| Compound | Symmetry | System | Method | Remark | Result |
|---|---|---|---|---|---|
| tetragonal ordered K0.5Rb0.5HI2 | I422 | - | LDA | - | bulk modulus B_0 15 GPa |
| tetragonal ordered Sr0.5Ca0.5S | P4/mmm | +1.5% (001) biaxial strain | PBEsol | - | calculated VBM–CBM gap 2.24 eV |
| tetragonal Rb4OBrI | I4mm | same cell size and shape as K4OBrI | r2SCAN | - | calculated smallest direct gap 1.150 eV |
| LiAl3 | Cmmm | - | r2SCAN | - | atomic volume 16.1 Å³/atom |
| K2LiP | R3m | - | PET-MAD-S 1.6 (machine-learned potential) | doubtful: it relaxed to a cell whose proportions differ from the given one's by over 8% | bulk modulus B_0 12 GPa |
| orthorhombic Rb2AsPSe6 | Imm2 | - | HSE06 | - | mean separation ⟨d⟩ between arsenic and its 4 closest neighbors 2.324 Å |
| monoclinic InGaSTe2 | Cc | -1.5% (001) biaxial strain, out-of-plane dimension fixed | PBEsol | doubtful | orientationally averaged electronic relative permittivity ε_r,∞ 9.322; n_∞ (orientational average) 3.053 |
| trigonal MgIr2Sn2 | P-3m1 | - | vdW-DF2 | - | DOS within ~0.2 eV of E_F 0.588 states/eV per atom |
| trigonal YAgTe2 | P3m1 | - | PBEsol+SOC | - | calculated smallest direct gap 1.305 eV |
| hexagonal Rb2AgCuTe2 | P-6m2 | - | r2SCAN | without LO-TO splitting | highest phonon wavenumber at q = 0 (without LO–TO splitting) 164 cm^-1 |
| tetragonal ZrVW2 | P4/mmm | - | PBEsol | - | atomic volume 16.2 Å³/atom |
| tetragonal ordered Hf0.5Zr1.5P | I4mm | - | PET-OMAD-S (machine-learned potential) | - | minimum optical phonon frequency ω_min at the Γ point (imaginary modes negative) 101.3 cm^-1 |